Computed values

Formula & Case & Method & Remark & Result \\
\hline
amorphous GaZnO_x (Ga/Zn = 1/1) & O atom (bonded to 1 Ga and 3 Zn; 3.74 Å from the defect) at interstitial H (charge -1; as a hydroxyl; nearest metals Zn at 2.4 Å, Zn at 2.5 Å, Ga at 2.6 Å, Ga at 2.7 Å and Zn at 2.7 Å) & HSE06 on r2SCAN geometries & such values missed their lab check; a learned potential made the glass; metals trap two of the electrons; includes a lasting rearrangement of the glass; the sign means little, as η is near 1 & ¹⁷O quadrupolar coupling constant C_Q 2.60 MHz \\
amorphous InGaO_x (In/Ga = 3/1) & O atom (bonded to 3 In and 1 Ga; 2.52 Å from the defect) at an O vacancy holding one H (charge -1; as H on metal; the missing O was bonded to 3 In and 1 Ga; nearest metals Ga at 1.7 Å, In at 1.9 Å, In at 2.4 Å, In at 2.5 Å and In at 3.6 Å) & r²SCAN & such values missed their lab check; a learned potential made the glass; it may ionize in a larger cell; metals trap two of the electrons, and in HSE06 such forms are almost never as stable as charge +1; the sign means little, as η is near 1 & ¹⁷O quadrupolar coupling constant C_Q -3.06 MHz; quadrupolar asymmetry parameter η$_Q$ 0.99 \\
amorphous 5:1:6 indium-gallium-zinc oxide & O atom (bonded to 1 In and 2 Zn; to 2 In and 2 Zn without the defect; 3.73 Å from the defect) at interstitial H (charge +1; as a hydroxyl; nearest metals In at 2.6 Å, In at 2.6 Å, Zn at 2.7 Å, Zn at 2.7 Å and In at 3.0 Å) & HSE06 on r2SCAN geometries & such values missed their lab check; a learned potential made the glass & ¹⁷O quadrupolar coupling constant C_Q 6.25 MHz \\
amorphous 1:3:2 indium-gallium-zinc oxide & O atom (bonded to 2 Ga and 1 Zn at 1.81 to 2.01 Å), defect-free, quenched sample 6 & LAK on r2SCAN geometries & such values missed their lab check; a learned potential made the glass & ¹⁷O quadrupolar coupling constant C_Q 5.88 MHz \\